DFT results

crystal, symmetry, system, functional, remark, result, measured
VP, -, "(10-10) film, about 8 Å thick, with Se for the outermost P", WC, -, N(E) within ~0.2 eV of E_F 1.023 states/eV per atom; maximum spin magnetic moment on a single atom 0.000 Bohr magnetons, -
NiAgCu2, P21/m, -, GGA-PBEsol, -, unit-cell parameter a 4.544 angstrom; b-axis lattice constant 2.639 angstrom; unit-cell edge length c 8.493 angstrom; mass per unit volume 9.741 g/cc; average nearest-neighbor distance ⟨d_NN⟩ 2.506 angstrom; conventional unit cell angle β 100.5 degrees, -
(100) orthorhombic Al2CO surface, "Ima2, orthorhombic", 7.9-Å-thick slab, DFT-LDA, -, ionisation energy 5.13 eV, -
(11-20) hexagonal ZrNbN2 surface, "P-6m2, hexagonal", 9.1-Å-thick slab, PW91, -, work function 3.81 eV, -
rhombohedral HfTiCO, "R3m, rhombohedral", "Zr_Ti, substituted fraction x = 1/7", r²SCAN+rVV10, doubtful: it includes the strain energy of another functional's geometry, substitution energy -0.02 eV, -
InLiO, -, "(110) thin film, ~9 Å thick, indexed on the ordered crystal's axes", GGA-PBEsol, -, work function 4.19 eV, -
(010) monoclinic NaOH surface, -, 5.1-Å-thick slab, GGA-PBE, -, ionisation energy 4.07 eV, -
monoclinic MnRhP4, "P2/m, monoclinic", -, MACE-MPA-0 (machine-learned potential), -, incompressibility 173 GPa, -
tetragonal LaYAl2O6, "P4/mmm, tetragonal", -, MACE-MPA-0+D3(BJ) (machine-learned potential), -, "energy of mixing ΔE_mix (reference states: LaAlO3 and YAlO3, both in space group Pm-3m) 3.235 meV/atom", -
(111) antifluorite Mg2Sn surface, "Fm-3m, cubic", 3.9-Å-thick slab, optB88-vdW, -, electron affinity (EA) 3.18 eV, -
La2Pt3AuSn2Si2, C2, -, PET-OMat-S (machine-learned potential), doubtful: the cell and its end members may not have kept one structure, "energy of mixing ΔE_mix (reference states: La2Pt3AuSi4 and La2Pt3AuSn4, both in space group C2) 86.40 meV/atom", -
rhombohedral FePd, "R-3m, rhombohedral", -, MEAM (force field), without LO-TO splitting, ω_max(Γ) 172 cm-1, -
MgSiP2O8, Amm2, "neutral P vacancy (site 2 of 2), 24-atom cell, from the pure elements", SCAN, doubtful: it includes the strain energy of another functional's geometry, formation energy 12.93 eV, -
monoclinic MgZn3O4, "Cm, monoclinic", "F_O (site 1 of 4), -2.4% biaxial strain in the (11-20) plane, 1/16 doping", SevenNet-l3i5 (machine-learned potential), -, substitution energy -0.04 eV, -
spinel ZnGa2O4, "Fd-3m, cubic", "neutral Ga_Zn, supercell size: 28 atoms", WC, doubtful, cell spin magnetic moment 0.146 Bohr magnetons; maximum spin magnetic moment on a single atom 0.032 Bohr magnetons, -
SnGeO4, P21/c, "(010) surface, 9.9 Å film", PBE0@PBE, -, ionisation energy 9.28 eV, -
monoclinic PbGeO2, "Pc, monoclinic", -, DFT-LDA, -, CBM effective mass 0.59 m0, -
WC-type MoP, -, -, r²SCAN, -, unit-cell parameter a 3.236 angstrom; unit-cell edge length c 3.182 angstrom; mass per unit volume 7.305 g/cc; average nearest-neighbor distance ⟨d_NN⟩ 2.454 angstrom; shortest interatomic distance 2.454 angstrom, "a = 3.222, c = 3.191 Å (hexagonal), density 7.34 g/cm³ (hexagonal, 298 K)"
monoclinic SnGeSb2Te5, "Cm, monoclinic", "Cl_Te (site 2 of 5), substituted fraction x = 1/20", r²SCAN, -, unit-cell parameter a 13.71 angstrom; b-axis lattice constant 6.217 angstrom; unit-cell edge length c 9.736 angstrom; average distance from the impurity site to the 4 nearest atoms 3.154 angstrom; ΔV_atom/V_atom 0.318 %, -
rock-salt HfC, Fm-3m, "(001) surface, 7.0 Å film", r²SCAN, -, N(E) within ~0.2 eV of E_F 0.142 states/eV per atom, -
rhombohedral Sb2Se2Te, "R3m, rhombohedral", "Bi_Te, substituted fraction x = 1/7", r²SCAN+D3(BJ), -, unit-cell parameter a 4.105 angstrom; unit-cell edge length c 29.50 angstrom; average distance from the impurity site to the 3 nearest atoms 2.989 angstrom; ΔV_atom/V_atom -0.352 %, -
wurtzite AlN, "P6_3mc, hexagonal", "neutral H_i, supercell size: 48 atoms", r²SCAN, -, largest atomic shift in the host crystal 0.039 angstrom, -
tetragonal MgZnO2, "P-4m2, tetragonal", "neutral V_Zn, supercell size: 32 atoms", DFT-LDA, -, average nearest-neighbor outward relaxation at the defect site 0.236 angstrom; largest atomic shift in the host crystal 0.240 angstrom, -
tetragonal Zn2SSe, "P-4m2, tetragonal", "neutral Zn_Se, 32 atoms per supercell, pure elements as reference", DFT-LDA, doubtful: it includes the strain energy of another functional's geometry, formation energy 3.99 eV, -